DFT results

Formula & System & Functional & Remark & Result \\
\hline
HCl adsorbed on AlN(0001), with three F for every four top Al atoms & coverage 1.00 per nm², intact & r2SCAN+rVV10 & not checked against measurements; the slab has an unscreened polarization field; at best metastable, as a reacted form is lower in r2SCAN+rVV10; a bond of the surface opens & electronic adsorption energy ΔE$_{ads}$, exothermic negative -1.20 eV \\
O vacancy close to the Si(001)/SiO$_2$ interface & 3.1 Å from interface 2 on the amorphous SiO$_2$ side, bonded to 2 Si atoms, E$_F$ at the valence-band top of Si, relative to molecular O$_2$ & HSE & one site in one model; not checked against measurements & formation energy for a defect charge of 0 5.50 eV \\
B substituting for one Ru atom in the first layer of the Ru(0001) surface & - & RPBE on rescaled rev-vdW-DF2 geometries & the same calculation in rev-vdW-DF2 missed its lab check on pure metals & E$_{subst}$ for B replacing Ru, with μ(B) = E(BH$_3$, gas) − (3/2)E(H$_2$, gas) and μ(Ru) = E(solid Ru) per atom -0.19 eV; ΔE$_{seg}$ (this site minus the equivalent site at 4.2 Å depth) -1.32 eV \\
atomic H coadsorbed with 7.8 preadsorbed F atoms per nm² on Ir(111) & surface cell area 1.03 nm² & rev-vdW-DF2 & - & smallest bond length between H of the adsorbate and Ir of the surface 1.60 angstrom \\
dissociation step *Al(C$_2$H$_5$)Br → *AlBr + *C$_2$H$_5$ on the (111) facet of Al$_3$Sc terminated by both Al and Sc & - & r2SCAN+rVV10//rev-vdW-DF2 & this method puts whole depositions too far uphill & reaction energy at infinite separation of the adsorbed species 0.18 eV \\
2×1-reconstructed Si$_{0.5}$Ge$_{0.5}$(100) surface, one H on each dimer atom, after it has adsorbed 4.9 HF per nm² & 1.23 nm² surface cell & rev-vdW-DF2//r2SCAN+rVV10 & a rebuilt layer, which a real surface needn't reach; one random arrangement of the alloy; r2SCAN+rVV10 missed its lab check on level shifts & vacuum level shift relative to the unmodified surface, referenced to the electrostatic potential deep in the slab 0.45 eV \\
SiH3(NMe2) adsorbed on bare Cu2O(111) & non-dissociative adsorption, θ = 0.81 nm⁻² & RPBE-D3//r2SCAN+rVV10 & not checked against measurements; at best metastable, as a reacted form is lower in r2SCAN+rVV10 & electronic adsorption energy ΔE$_{ads}$, exothermic negative -1.79 eV \\
free-standing (011) slab of polar orthorhombic (Pca21) Hf$_{0.5}$Zr$_{0.5}$O$_2$ with 8 cation layers & polar axis along c, alternating Hf and Zr planes, 3 H$_2$O adsorbed per 37 Å² surface cell on each side & r2SCAN+rVV10 & not checked against measurements & average bond length of 3-fold coordinated O at the negative polar surface 2.07 angstrom; average Bader charge of O bonded to 3 cations at the negative polar face -1.29 e; mean bond length ⟨d⟩ between OH and its 1 cation neighbour on the face with negative bound charge 2.06 angstrom; mean net charge from Bader analysis of OH with 1 cation neighbour on the polarisation's negative face -0.66 e; average M–(μ_2-OH) bond length at the P− surface 2.16 angstrom; average Bader charge of OH coordinated to 2 cations on the negatively polarized surface -0.70 e \\
baddeleyite (O$_2$Zr) & nearest-neighbor V$_\text{O}$–V$_\text{Zr}$ pair, ground-state configuration in each charge state & DD-r2SCAN & not checked against measurements & trace of the relaxation volume tensor for q = -2, E$_F$ at the VBM 4.9 Å^3; relaxation volume in charge state -2 with the Fermi level at the conduction band minimum 4.3 Å^3; strain derivative of the defect formation energy, dE_f/dε, for biaxial tension in the (001) plane, q = -2, E$_F$ at the VBM -129 meV/%; slope of defect formation energy vs. tensile strain, uniaxial stress along [100], charge -2, Fermi level at the valence band edge -96 meV/% \\
amorphous In-Ga-Zn oxide (In:Ga:Zn = 3:2:1) & In atom (bonded to 6 O at 2.12 to 2.27 Å), defect-free, quenched sample 2 & r2SCAN with semicore states & such values missed their lab check, which had only other elements; a learned potential made the glass & quadrupole coupling constant C_Q of ¹¹⁵In 169 MHz \\
amorphous multicomponent oxide with In, Ga and Zn cations in a mole ratio of 2:3:1 & O vacancy (charge +1; the missing O was bonded to 2 Ga and 1 Zn; nearest metals Ga at 1.8 Å, Zn at 2.0 Å, In at 2.5 Å, Ga at 3.0 Å and Zn at 3.2 Å) & LAK on r2SCAN geometries & not checked against measurements; a learned potential made the glass; it may ionize in a larger cell; this form is never the stable one in HSE06 & second-moment width √M$_2$ of the full In, Ga and H ESR hyperfine envelope 91.2 mT; rms EPR linewidth ΔB$_{rms}$ (whole pattern, In, Ga and H hyperfine structure, top-contributing nucleus left out) 27.0 mT; participation ratio (PR) of the spin density as a fraction of a roughly 170-atom cell 0.038 \\
Be/Ge co-substituted wurtzite GaN with cation-site fractions of 8.33% Be and 8.33% Ge & zero external stress, random alloy modelled by one Ga$_{40}$Be$_4$Ge$_4$N$_{48}$ SQS & HSE & not checked against measurements & lattice constant a 3.152 angstrom; c-axis lattice parameter 5.125 angstrom \\